formula & space group & functional & result \\
\hline
LiSbO3 & Pnna & r2SCAN+rVV10 & E$_{form}$ -1.91 eV atom⁻¹ \\
(001)-oriented Ca$_2$MoO$_4$ surface & Pbca & r2SCAN & surface formation energy 1.03 J m-2 \\